Simulation summary

We ran r²SCAN+rVV10 on antipolar orthorhombic (Pbca) Hf0.5Zr0.5O2 with B on 6.25% of the cation sites and compensating vacancies on 1.56% of the O sites (stress-free, one quasi-random Hf15Zr15B2O63 cell) and found that its effective number of nearest neighbors of B is 3.0, its mean bond length of boron atoms is 1.388 Å, its effective number of nearest neighbors of Hf is 6.6, its mean bond length of hafnium atoms is 2.123 Å, its effective number of nearest neighbors of Zr is 6.7 and its mean bond length of zirconium atoms is 2.144 Å.
When wurtzite-type AlN with boron on 25% of the cation sites, filling adjoining basal planes sequentially (Al₃₆B₁₂N₄₈ supercell, cell shape and volume relaxed to zero stress) is calculated with r²SCAN+rVV10, the effective number of nearest neighbors of B is 3.0, the mean bond length of boron atoms is 1.479 Å, the effective number of nearest neighbors of Al is 4.0, the mean bond length of aluminum atoms is 1.887 Å, the effective number of nearest neighbors of N is 3.1 and the mean bond length of nitrogen atoms is 1.724 Å.